* unsupported (100) nanosheet comprising 6 cationic layers of orthorhombic Pca21-ZrO2, polar axis c, 1×2 cell, bare, 1 Y for Zr and 1 interstitial H per 51 Å² cell, dopants in the second cation layer: LDA on r2SCAN+rVV10 geometries (remark: not checked against measurements; the doped film is only metastable; includes a move of the H to the surface) solution energy (taking up bixbyite Y2O3 and H2O and giving off monoclinic ZrO2) -1.077 eV per Y, change on doping in the vacuum-level step (face near the dopants minus far face) -1.35 eV